Calculated properties

[r2SCAN meta-GGA] Ru at the Al site of the Σ3 (112) symmetric tilt grain boundary about [1-10] in L1₂ Al3Sc, 0.61 solute atoms/nm² (remark: not checked against measurements): lowest segregation energy relative to the same kind of site in bulk Al3Sc (negative if bound) = -0.21 eV